Computed values

- rutile GeO2 [P42/mnm], Si on Ge's site next to a vacancy of O, charge +1, spin 1/2, about C2v symmetry, nucleus: Ge with 6 O at 1.88 to 1.93 Å, 3.41 Å from the atom with the most spin: r2SCAN on HSE06 geometries (remark: this charge is never the stable one) C_Q(⁷³Ge) 16.2 MHz, Voronoi atomic spin population ρ 0.021 electrons